Crystal & Symmetry & System & Method & Remark & Isotropic ⁶⁹Ga hyperfine coupling a [MHz] & Axial ⁶⁹Ga hyperfine coupling b (A∥ = a + 2b) [MHz] \\
\hline
α-gallium(III) nitride & - & manganese–fluorine defect pair (Mn_Ga–F_i), charge +2, spin 1/2, about Cs symmetry, nucleus: Ga with 4 N at 1.93 to 2.04 Å, 3.24 Å from the atom with the most spin, mean of 2 alike & r²SCAN on HSE06 geometries & may be spin-contaminated; the isotropic part lacks core polarization; in a test radical the isotropic part was over 25% off the all-electron value & 45.3 & 2.19 \\
beta-gallium(III) oxide & - & vanadium-on-gallium substitution, charge +1, spin 1/2, on the Ga site with 6 O at a mean 2.00 Å, about Cs symmetry, nucleus: Ga with 4 O at 1.82 to 1.87 Å, 3.32 Å from the atom with the most spin, mean of 2 alike & DD-PBE0 on HSE06 geometries & the isotropic part lacks core polarization & 43.8 & 2.22 \\
zinc blende gallium(III) arsenide & F-43m, No. 216 & tungsten-on-gallium substitution (WGa), charge 0, spin 1/2, about D2d symmetry, nucleus: Ga with 4 As at 2.45 to 2.47 Å, 4.02 Å from the atom with the most spin, mean of 8 alike & HSE & the ground state is unsure; the isotropic part lacks core polarization & 14.2 & 1.38 \\